Computed values

amorphous InGaZnO4, O atom (bonded to 1 In, 2 Ga and 1 Zn at 1.88 to 2.14 Å), defect-free, quenched sample 8 by DFT (r2SCAN) (remark: such values missed their lab check; a learned potential made the glass) → ¹⁷O quadrupolar coupling constant C_Q -1.98 MHz, η_Q 0.60